Simulation summary

Formula	Space group	System	Theory	Result
SrCaSn2	Pmma	(010)-oriented surface, slab: large	RPBE	RPBE-calculated adsorption energy E_ads for CO -1.30 eV
Ca16Ge15SiN32	I-4	-	r2SCANh	calculated VBM–CBM gap 4.19 eV
Ca35PdN12Te18	P1	(2-10)-oriented surface	r2SCAN	surface energy γ 0.60 J/m²
LaSbOTe2	P4/nmm	-	optB86b-vdW	calculated VBM–CBM gap 0.10 eV